{"compound": "tetragonal In3LiP2Se2", "space_group": "P-4m2, #115", "method": "PBEsol", "calculated Eg (direct) [eV]": 0.858}
{"compound": "SrCaSb", "space_group": "I4/mmm", "method": "BEEF-vdW", "calculated Eg (direct) [eV]": 0.291}